Calculated properties

- monoclinic Cd2Zn3O5 in Cm, uniaxial [100] strain of -1.2%: DFT-HSE06 lattice constant a 11.11 Å, lattice constant b 3.350 Å, lattice constant c 8.263 Å, density 6.196 g/cm³, mean distance to the nearest neighbour 2.012 Å, shortest distance from Zn to its first shell of neighbours 1.959 Å